With rVV10, we obtain for Fe6Co (R-3m) a B_0 of 185 GPa.